Computed values

Q: What does r2SCAN+rVV10//rev-vdW-DF2 give for the elementary step CCHO* + * → CCO* + H* on Mo(111) (remark: the same calculation in rev-vdW-DF2 missed its lab check)?
A: The ETS − EIS, with the adsorbed reactant as initial state is 0.56 eV.

Task: estimate the RPBE//rev-vdW-DF2 result for the reaction Ru(Cp)* → Ru* + (Cp)* on Ru(10-15).
Answer: ETS − EIS, with the adsorbed reactant as initial state 1.31 eV

Task: estimate the RPBE//rev-vdW-DF2 result for the elementary step CH₃CH₂CH₂CH* + * → CH₃CH₂CH₂C* + H* on Rh(211).
Answer: ETS − EIS, with the adsorbed reactant as initial state 0.28 eV